Computed values

crystal	symmetry	case	theory	remark	result
hydroxylated (-111) surface of monoclinic HfO2 with 2.3 terminal and 2.3 bridging OH groups per nm²	-	N atom (bonded to 2 C and Sn, and to Hf of the surface; one of 2 alike) of intact adsorbed Sn(NMe2)4, coverage 0.76 × 10¹⁴ cm⁻²	r²SCAN on r²SCAN+rVV10 geometries	at best metastable, as a reacted form is lower	Bader effective charge of nitrogen in the ground state -1.26 e; Bader charge of N with the core hole (hole charge included) -1.19 e; change in adsorbate Bader electron population from the ground state to the core-hole state (overestimates electron transfer) 0.19; peak-to-peak variation of the initial-state nitrogen 1s shift among like atoms 0.17 eV
TiC (titanium carbide)	Fm-3m, cubic	N in an interstitial position, ground-state site, N displaces host C from its site, 6-fold Ti coordination, ejected C off the lattice	DFT (r2SCAN)	-	Bader charge on N -1.69 e; QTAIM atomic basin volume of N 11.3 Å3
bare Si0.5Ge0.5(100) in the p(2×2) buckled-dimer reconstruction	-	N atom (bonded to 2 C and Hf, and to Si of the surface; one of 2 alike) of intact adsorbed Hf(NMe2)4, coverage 0.82 × 10¹⁴ cm⁻²	r²SCAN on r²SCAN+rVV10 geometries	one random arrangement of the alloy; a bond of the surface opens	Bader effective charge of nitrogen in the ground state -1.51 e; Bader charge of N with the core hole (hole charge included) -1.34 e; change in adsorbate Bader electron population from the ground state to the core-hole state (overestimates electron transfer) 0.23
hydroxylated anatase TiO2(001) surface (4.7 terminal OH/nm²)	-	N atom (in C7H20NSi, which has no bond to the surface; bonded to H, 2 C and Si; donating an H bond to O) of reacted SiMe3(NEt2) (turned into C7H20NSi (with H from the slab, with no bond to the surface)), coverage 0.78 × 10¹⁴ cm⁻²	r²SCAN on r²SCAN+rVV10 geometries	the real surface's full reconstruction is left out; other products may be lower	Bader effective charge of nitrogen in the ground state -1.44 e; Bader charge of N with the core hole (hole charge included) -1.33 e; change in adsorbate Bader electron population from the ground state to the core-hole state (overestimates electron transfer) 0.11
TiN(111), with a full layer of NH in the places of the next N	-	surface N atom (bonded to 3 Ti; accepting an H bond from N; 0.1 Å below the adsorbate-free surface's top heavy atom) beside reacted NH2 (turned into NH3 (with H from the slab, with no bond to the surface)), coverage 1.08 per nm²	r²SCAN on r²SCAN+rVV10 geometries	an idealized termination; other products may be lower	Bader effective charge of nitrogen in the ground state -1.40 e; Bader charge of N with the core hole (hole charge included) -1.25 e
β-Si3N4(0001) with 6.0 NH2 and 6.0 NH per nm²	-	N atom (in Cl3H5HfN3Ti; bonded to 2 H, Ti and Hf) of the adsorbed product of the step Hf-N-H* + TiCl4 → Hf-N-TiCl3* + HCl (earlier: HfCl4 binds at N-H and loses Cl as HCl, then NH3 replaces the grafted group's Cl with NH2, releasing HCl (three times)), coverage 0.67 per nm²	r²SCAN on r²SCAN+rVV10 geometries	the product may have lower forms	Bader effective charge of nitrogen in the ground state -1.38 e; Bader charge of N with the core hole (hole charge included) -1.32 e; change in adsorbate Bader electron population from the ground state to the core-hole state (overestimates electron transfer) 0.18
hydroxylated bixbyite Y2O3(111) surface with 3.1 bridging OH groups per nm²	-	N atom (in C6H18N3Ti; bonded to 2 C and Ti, and to Y of the surface; one of 2 alike) of the adsorbed product of the step O-H* + Ti(NMe2)4 → O-Ti(NMe2)3* + HNMe2, coverage 0.52 × 10¹⁴ cm⁻²	r²SCAN on r²SCAN+rVV10 geometries	the product may have lower forms	Bader effective charge of nitrogen in the ground state -1.29 e; Bader charge of N with the core hole (hole charge included) -1.20 e; change in adsorbate Bader electron population from the ground state to the core-hole state (overestimates electron transfer) 0.19; peak-to-peak variation of the initial-state nitrogen 1s shift among like atoms 0.07 eV
BN	F-43m	Be on B's site next to C on B's site, charge 0	DFT (r2SCAN)	-	N Bader charge (one atom, 0.9 Å from the defect center) -1.80 e; ⟨q_Bader⟩ over 2 N atoms at 2.0 Å from the defect centre -1.77 e; ⟨q_Bader⟩ over 2 N atoms at 2.1 Å from the defect centre -2.25 e; ⟨q_Bader⟩ over 4 B atoms at 2.2 Å from the defect centre 2.20 e; N Bader charge (one atom, 2.7 Å from the defect center) -1.76 e; N Bader charge (one atom, 2.8 Å from the defect center) -2.25 e
AlN (aluminum nitride)	-	Zr–Zr defect pair (Zr_Al–Zr_Al), charge state -2	DFT (r2SCAN)	-	N Bader charge (one atom, 1.7 Å from the defect center) -2.16 e; N Bader charge (one atom, 2.0 Å from the defect center) -2.36 e; Al Bader charge (one atom, 2.6 Å from the defect center) 2.38 e; Al Bader charge (one atom, 2.7 Å from the defect center) 2.38 e; ⟨q_Bader⟩ over 2 N atoms at 2.9 Å from the defect centre -2.32 e; ⟨q_Bader⟩ over 2 N atoms at 3.0 Å from the defect centre -2.30 e